Computed values

AlSCl7 (space group Pc)
functional: HSE06
calculated lowest direct bandgap: 4.09 eV
calculated SOC-corrected band gap: 4.06 eV